Simulation summary

3C-SiC, H on the C site, charge state +1, H relaxed off-center, resembling an interstitial–vacancy pair | HSE (remark: from a small supercell, whose images affect the defect strongly) | distance from H to Si (the 2 nearest Si among the neighbors of H and of its starting site) 1.64 Å | stretching force constant between H and Si (the 2 nearest Si among the neighbors of H and of its starting site) 1.6 eV/Å² | distance from H to Si (the 3rd to 4th nearest Si among the neighbors of H and of its starting site) 2.63 Å | stretching force constant between H and Si (the 3rd to 4th nearest Si among the neighbors of H and of its starting site) 0.8 eV/Å²